DFT results

compound & case & method & remark & result \\
\hline
Al(N(CH3)2)(iPr-amd) adsorbed on Al/Cu-terminated η2-CuAl(001) (axes b < c < a) & iPr-amd: N,N'-diisopropylacetamidinate & rev-vdW-DF2 & - & shortest Al–Cu bond length between adsorbate and surface 2.35 Å; shortest bond between an Al atom of the adsorbate and an Al atom of the surface 2.86 Å; shortest N–Al bond length between adsorbate and surface 2.02 Å; d_Al–C of the adsorbed species 2.36 Å; maximum C–C bond distance in the adsorbate 1.53 Å; maximum Al-N bond length within the adsorbate 1.98 Å \\
AlH(CH3)2I adsorbed on Al/Cu-terminated θ-CuAl2(101) & - & rev-vdW-DF2 & a bond is so stretched that an adsorbate may be little more than its pieces; some starts fell apart, so it may be short-lived & shortest Al–Cu bond length between adsorbate and surface 2.51 Å; shortest bond between an Al atom of the adsorbate and an Al atom of the surface 2.94 Å; shortest H–Cu bond length between adsorbate and surface 1.68 Å; shortest H–Al bond length between adsorbate and surface 1.81 Å; shortest I–Al bond length between adsorbate and surface 2.74 Å; shortest I–Cu bond length between adsorbate and surface 2.83 Å \\